Computed values

formula & symmetry & system & method & remark & result \\
\hline
Co$_{2}$Ni$_{3}$ & Cmmm & - & AM05 & - & electronic density of states near the Fermi level (within about 0.2 eV) 1.301 states/eV per atom; near-E$_{F}$ spin polarization -74.92 %; maximum local spin moment 1.689 Bohr magnetons \\
RuAgRbCl$_{6}$ & P312 & - & GGA-PBEsol & - & net spin moment 0.2 Bohr magnetons per atom \\
MoTa$_{2}$Cd & P4/mmm & - & PBEsol+DMFT & - & largest long-lived d-shell local moment in the paramagnetic state 0.057 Bohr magnetons; largest instantaneous d-electron local moment 1.658 Bohr magnetons; quasiparticle mass enhancement 1.016 \\
ordered Hf$_{0.6}$Ti$_{0.4}$SSe & Cm & (010) in-plane biaxial strain of -1% & rVV10 & doubtful: the gap is so narrow that the bands may be crossed or inverted & calculated lowest direct bandgap 0.070 eV \\
PdLi$_{2}$Br$_{6}$ & R$\bar{3}$ & - & LDA & - & polycrystalline shear modulus in the Voigt-Reuss-Hill approximation 11.56 GPa; modulus of elasticity (Hill average) 29.72 GPa; C11 48.86 GPa; C12 14.71 GPa; C13 14.98 GPa \\
Cu$_{3}$Au$_{2}$Ca$_{2}$ & C2/m & uniaxially strained by +2.4% along [001] & SevenNet-0 (machine-learned potential) & - & E$_{strain}$ 1.878 meV per atom; uniaxial stress σ (positive in tension) 1.295 GPa \\
Sb$_{8}$O$_{8}$Te$_{3}$S & P4/mmm & - & GGA-PBEsol & - & electronic density of states near the Fermi level (within about 0.4 eV) 0.131 states/eV per atom \\
CoNi3SiGe & P-6m2 & - & rSCAN & - & E$_{f}$ -0.3 eV/atom \\
PbPdLa & P$\bar{6}$m2 & - & PET-OMAD-S (machine-learned potential) & - & C44 27.30 GPa; Poisson's ratio from the Hill-averaged bulk and shear moduli 0.422 \\
PbHgMg$_{4}$Se$_{4}$Te$_{2}$ & Cm & - & SCAN+rVV10 & - & hole effective mass (harmonic mean over directions) 1.008 m_0 \\
SnAu$_{2}$BaSeO$_{3}$ & P1 & - & r²SCAN & doubtful & hole effective mass (harmonic mean over directions) 1.491 m_0 \\
Al3MoC4 & R-3m & - & r²SCAN & - & bulk modulus K 230 GPa \\
NiFe$_{3}$Nb$_{2}$ & R$\bar{3}$m & up-up-down spin configuration & GGA-PBEsol & - & mean NN distance 2.489 Å \\
BaBiO3 & Pm-3m & at 4 GPa & GGA-PBEsol & - & electronic density of states near the Fermi level (within about 0.2 eV) 0.156 states/eV per atom \\
Zr5NbC5 & C2/m & +0.75% uniaxial strain along [001] & r²SCAN+D3(BJ)-ATM & - & volume 14 Å³/atom \\
BiCoNb$_{3}$ & P2$_{1}$/m & - & LDA & doubtful: it includes the strain energy of another functional's geometry & E$_{f}$ 0.0 eV/atom \\
RuHf$_{11}$ & Immm & - & rMS-RPBEl & - & electronic density of states near the Fermi level (within about 0.4 eV) 1.044 states/eV per atom \\
ordered Zr$_{0.5}$Ti$_{0.5}$PdCuAl & P$\bar{4}$m2 & uniaxially strained by +2.25% along [001] & GGA-PBEsol & - & volume 15 Å³/atom \\
NaSrRhF6 & No. 149 & +2.4% biaxial strain in the (0001) plane & HSE06 & doubtful & electron effective mass m* 4.32 m_0 \\
GaWCl$_{6}$ & F$\bar{4}$3m & - & LDA & - & volume 24 Å³/atom \\
MnRb$_{2}$Br$_{4}$ & Fmmm & uniaxially strained by -2% along [001] & BLYP & - & maximum local spin moment 4.463 Bohr magnetons \\
Pt$_{5}$RhMg$_{6}$ & Cmmm & - & PET-MAD-S 1.6 (machine-learned potential) & - & volume 15 Å³/atom \\
Hf2S3Se & R3m & - & HSE06+D3(BJ) & - & calculated band gap 0.9 eV \\
1T-NbSe$_{2}$ & P$\bar{3}$m1 & uniaxially strained by +1.2% along [11$\bar{2}$0] & r²SCAN+D3(BJ) & - & average transverse strain -0.258 % \\
Ca4H6BrCl & C2/m & -1.5% uniaxial strain along [010] & AM05 & - & hole effective mass (harmonic mean over directions) 0.210 m_0 \\
RuW & Pm$\bar{3}$m & keeping the TiRu lattice & HSE06 & - & electronic density of states near the Fermi level (within about 0.2 eV) 0.771 states/eV per atom; near-E$_{F}$ spin polarization 37.20 %; C11 255.3 GPa; C12 432.4 GPa; C44 145.8 GPa; maximum local spin moment 0.873 Bohr magnetons \\
RbMgSb & P4/nmm & - & GGA-PBEsol & - & bulk modulus K 22 GPa \\
FeMn & Pmma & - & mBEEF & - & electronic density of states near the Fermi level (within about 0.2 eV) 1.165 states/eV per atom; avg. Fermi velocity v$_{F}$ 3.001 10⁵ m/s \\
HgSnPb$_{3}$S$_{5}$ & R3m & - & r²SCAN & - & volume 25 Å³/atom \\
Pt$_{2}$TiS$_{2}$Se$_{4}$ & P$\bar{3}$m1 & (0001) in-plane biaxial strain of -2% & HSE06+D3(BJ) & - & calculated band gap 0.2 eV \\
As$_{3}$InS$_{6}$ & Cmc2$_{1}$ & - & PET-MAD-S 1.6 (machine-learned potential) & without LO-TO splitting & ω$_{max}$(Γ) 385 cm⁻¹ \\
Al$_{3}$PtMn$_{2}$ & Pmmm & UUDD spin arrangement & GGA-PBEsol & - & volume 13 Å³/atom \\